Relaxed structures from a DFT study of Si2H6 adsorbed on fluorinated anatase TiO2(101), with 5.2 terminal F and 5.2 bridging F per nm²

They can include metastable forms and reference structures, such as a clean host or a free molecule. Learned potentials proposed many of the starting structures, and made any amorphous part.

A slab (F24H6O84Si2Ti48), relaxed in r2SCAN+rVV10 with the first 42 atoms held:
164
Lattice="11.3252 0 0 0 10.2475 0 0 0 36" pbc="T T F"
F 3.767 3.546 5.002
F 7.538 3.544 5.002
F 11.314 3.545 5
F 1.879 8.669 5.002
F 5.65 8.667 5.001
F 9.429 8.669 5.001
F 3.764 1.224 6.089
F 7.542 1.224 6.09
F 11.317 1.224 6.089
F 1.877 6.347 6.089
F 5.652 6.347 6.089
F 9.429 6.348 6.089
Ti 3.766 3.128 6.697
Ti 7.542 3.128 6.697
Ti 11.317 3.127 6.695
Ti 1.878 8.25 6.697
Ti 5.652 8.25 6.696
Ti 9.428 8.251 6.696
O 1.878 3.411 6.979
O 5.653 3.412 6.982
O 9.428 3.411 6.98
O 3.765 8.535 6.982
O 7.541 8.535 6.98
O 11.316 8.536 6.98
O 3.765 4.921 7.495
O 7.541 4.921 7.494
O 11.316 4.92 7.494
O 1.878 10.044 7.495
O 5.653 10.044 7.493
O 9.428 10.045 7.494
Ti 3.766 0.142 7.724
Ti 7.541 0.141 7.724
Ti 11.317 0.142 7.724
Ti 1.879 5.265 7.725
Ti 5.654 5.265 7.725
Ti 9.43 5.266 7.725
O 3.767 1.957 8.402
O 7.542 1.957 8.403
O 11.316 1.958 8.403
O 1.879 7.081 8.402
O 5.655 7.081 8.403
O 9.43 7.081 8.403
O 1.878 4.92 9.574
O 5.653 4.92 9.573
O 9.429 4.92 9.574
O 3.766 10.048 9.573
O 7.541 10.048 9.572
O 11.316 10.046 9.574
Ti 3.765 1.684 10.269
Ti 7.543 1.685 10.268
Ti 11.316 1.673 10.267
Ti 1.876 6.796 10.268
Ti 5.654 6.797 10.268
Ti 9.432 6.796 10.268
O 1.878 2.024 10.462
O 5.654 2.025 10.461
O 9.43 2.023 10.464
O 3.766 7.146 10.463
O 7.542 7.145 10.463
O 11.317 7.144 10.463
O 1.878 8.626 11.046
O 5.654 8.627 11.044
O 9.43 8.626 11.045
O 3.765 3.503 11.052
O 7.542 3.504 11.052
O 11.317 3.502 11.053
Ti 1.875 3.857 11.212
Ti 5.653 3.857 11.207
Ti 9.433 3.857 11.212
Ti 3.765 8.984 11.184
Ti 7.543 8.983 11.182
Ti 11.317 8.98 11.209
O 3.765 0.591 11.918
O 7.54 0.591 11.916
O 11.318 0.585 11.92
O 1.875 5.707 11.918
O 5.653 5.706 11.914
O 9.435 5.708 11.917
O 1.878 3.539 13.121
O 5.653 3.538 13.117
O 9.431 3.54 13.119
O 3.762 8.672 13.099
O 7.547 8.672 13.096
O 11.316 8.664 13.115
Ti 3.763 0.292 13.776
Ti 7.544 0.295 13.772
Ti 11.317 0.268 13.779
Ti 1.872 5.39 13.779
Ti 5.653 5.389 13.775
Ti 9.437 5.39 13.779
O 1.878 0.633 13.985
O 5.653 0.635 13.981
O 9.431 0.633 13.98
O 3.765 5.748 13.967
O 11.317 5.748 13.982
O 7.543 5.75 13.963
O 3.765 2.104 14.589
O 7.542 2.104 14.585
O 11.317 2.104 14.587
O 1.879 7.226 14.575
O 5.653 7.232 14.55
O 9.43 7.225 14.583
Ti 3.765 7.582 14.643
Ti 7.543 7.582 14.638
Ti 1.872 2.458 14.737
Ti 5.654 2.457 14.728
Ti 9.436 2.456 14.736
Ti 11.317 7.575 14.723
O 7.543 9.445 15.446
O 1.874 4.342 15.465
O 5.66 4.343 15.462
O 9.431 4.338 15.461
O 3.764 9.44 15.453
O 11.316 9.449 15.459
O 3.779 7.243 16.61
O 7.514 7.251 16.603
O 1.871 2.176 16.661
O 5.653 2.171 16.653
O 9.437 2.172 16.654
O 0.005 7.277 16.66
Ti 1.871 3.991 17.273
Ti 5.653 3.975 17.268
Ti 9.44 3.992 17.27
Ti 11.317 9.102 17.267
Ti 3.76 9.165 17.262
Ti 7.545 9.175 17.253
O 3.771 4.365 17.497
O 7.539 4.357 17.513
O 11.32 4.359 17.537
O 5.652 9.45 17.528
O 1.878 9.464 17.53
O 9.43 9.461 17.527
O 3.769 0.712 18.043
O 7.537 0.716 18.032
O 11.316 0.725 18.091
O 9.414 5.851 18.116
Ti 3.776 6.2 18.102
Ti 7.539 6.199 18.086
O 1.898 5.831 18.195
O 5.658 5.827 18.192
Ti 1.861 1.02 18.328
Ti 5.652 1.013 18.321
Ti 9.447 1.02 18.323
Ti 11.315 6.149 18.321
F 3.761 7.982 18.938
F 7.536 7.997 18.927
F 1.912 2.913 18.966
F 5.642 2.9 18.963
F 9.414 2.909 18.96
F 11.319 8.041 18.962
F 1.911 0.595 20.04
F 5.663 0.577 20.031
F 9.385 0.582 20.033
F 11.245 5.734 20.067
F 3.79 5.621 20.194
F 7.665 5.762 20.207
H 9.332 7.522 20.93
H 2.029 6.976 21.334
H 1.947 4.502 21.459
Si 2.771 5.717 21.494
Si 8.301 6.627 21.468
H 7.151 7.345 22.047
H 8.832 5.599 22.38
H 3.684 5.749 22.652

A slab (F24H6O84Si2Ti48), relaxed in r2SCAN+rVV10 with the first 42 atoms held:
164
Lattice="11.3252 0 0 0 10.2475 0 0 0 36" pbc="T T F"
F 3.767 3.546 5.002
F 7.538 3.544 5.002
F 11.314 3.545 5
F 1.879 8.669 5.002
F 5.65 8.667 5.001
F 9.429 8.669 5.001
F 3.764 1.224 6.089
F 7.542 1.224 6.09
F 11.317 1.224 6.089
F 1.877 6.347 6.089
F 5.652 6.347 6.089
F 9.429 6.348 6.089
Ti 3.766 3.128 6.697
Ti 7.542 3.128 6.697
Ti 11.317 3.127 6.695
Ti 1.878 8.25 6.697
Ti 5.652 8.25 6.696
Ti 9.428 8.251 6.696
O 1.878 3.411 6.979
O 5.653 3.412 6.982
O 9.428 3.411 6.98
O 3.765 8.535 6.982
O 7.541 8.535 6.98
O 11.316 8.536 6.98
O 3.765 4.921 7.495
O 7.541 4.921 7.494
O 11.316 4.92 7.494
O 1.878 10.044 7.495
O 5.653 10.044 7.493
O 9.428 10.045 7.494
Ti 3.766 0.142 7.724
Ti 7.541 0.141 7.724
Ti 11.317 0.142 7.724
Ti 1.879 5.265 7.725
Ti 5.654 5.265 7.725
Ti 9.43 5.266 7.725
O 3.767 1.957 8.402
O 7.542 1.957 8.403
O 11.316 1.958 8.403
O 1.879 7.081 8.402
O 5.655 7.081 8.403
O 9.43 7.081 8.403
O 1.878 4.92 9.572
O 5.654 4.921 9.573
O 9.429 4.92 9.573
O 3.767 10.048 9.574
O 7.54 10.045 9.575
O 11.316 10.048 9.574
Ti 3.768 1.682 10.269
Ti 7.541 1.67 10.267
Ti 11.315 1.682 10.269
Ti 1.879 6.8 10.267
Ti 5.657 6.798 10.267
Ti 9.426 6.798 10.267
O 1.879 2.023 10.461
O 5.655 2.022 10.463
O 9.428 2.022 10.464
O 3.767 7.148 10.463
O 7.542 7.146 10.463
O 11.316 7.148 10.463
O 3.767 3.503 11.049
O 11.316 3.503 11.049
O 1.879 8.627 11.048
O 5.654 8.626 11.05
O 9.429 8.626 11.049
O 7.541 3.501 11.05
Ti 1.879 3.855 11.203
Ti 5.657 3.856 11.208
Ti 9.425 3.856 11.208
Ti 3.768 8.986 11.188
Ti 7.541 8.981 11.212
Ti 11.315 8.986 11.188
O 3.766 0.591 11.921
O 7.541 0.585 11.922
O 11.317 0.591 11.921
O 1.879 5.707 11.911
O 5.659 5.708 11.914
O 9.424 5.708 11.914
O 1.879 3.538 13.112
O 5.654 3.54 13.116
O 9.428 3.54 13.116
O 3.771 8.673 13.104
O 7.542 8.665 13.119
O 11.312 8.673 13.104
Ti 3.769 0.291 13.779
Ti 7.541 0.266 13.781
Ti 11.313 0.291 13.779
Ti 1.879 5.395 13.769
Ti 5.661 5.396 13.773
Ti 9.421 5.396 13.773
O 1.879 0.633 13.985
O 5.655 0.632 13.986
O 9.428 0.632 13.986
O 3.768 5.754 13.961
O 7.542 5.754 13.976
O 11.315 5.754 13.961
O 3.768 2.105 14.588
O 7.541 2.106 14.584
O 11.315 2.105 14.588
O 1.879 7.231 14.556
O 5.654 7.227 14.582
O 9.429 7.227 14.583
Ti 3.768 7.583 14.649
Ti 11.315 7.583 14.649
Ti 1.878 2.459 14.721
Ti 5.661 2.458 14.729
Ti 9.421 2.458 14.729
Ti 7.542 7.576 14.731
O 1.879 4.345 15.449
O 5.662 4.344 15.452
O 9.421 4.343 15.452
O 3.765 9.441 15.461
O 11.317 9.441 15.461
O 7.541 9.452 15.464
O 0.008 7.245 16.614
O 3.75 7.245 16.614
O 1.879 2.179 16.651
O 5.665 2.182 16.657
O 9.417 2.181 16.657
O 7.541 7.282 16.663
Ti 1.879 3.994 17.254
Ti 5.666 4.007 17.258
Ti 9.416 4.007 17.258
Ti 7.541 9.101 17.272
Ti 3.771 9.162 17.271
Ti 11.312 9.161 17.27
O 3.764 4.372 17.486
O 7.541 4.367 17.533
O 11.319 4.371 17.487
O 1.878 9.445 17.549
O 5.654 9.465 17.54
O 9.428 9.465 17.54
O 3.761 0.716 18.034
O 11.321 0.717 18.031
O 7.541 0.732 18.09
Ti 3.765 6.204 18.109
Ti 11.316 6.203 18.109
O 1.879 5.832 18.185
O 5.638 5.841 18.158
O 9.444 5.841 18.153
Ti 1.878 1.023 18.304
Ti 5.67 1.028 18.312
Ti 9.412 1.028 18.311
Ti 7.541 6.155 18.345
F 3.773 7.969 18.949
F 11.309 7.968 18.949
F 1.882 2.932 18.951
F 5.61 2.94 18.956
F 9.472 2.941 18.955
F 7.541 8.043 18.965
F 1.875 0.647 20.031
F 5.611 0.65 20.036
F 9.474 0.651 20.035
F 7.547 5.736 20.077
F 3.78 5.49 20.178
F 11.299 5.486 20.178
H 0.134 3.119 20.979
H 3.631 3.128 20.994
Si 4.236 4.42 21.352
H 5.705 4.422 21.38
H 9.387 4.408 21.39
Si 10.855 4.407 21.35
H 0.131 4.967 22.577
H 3.645 4.987 22.58
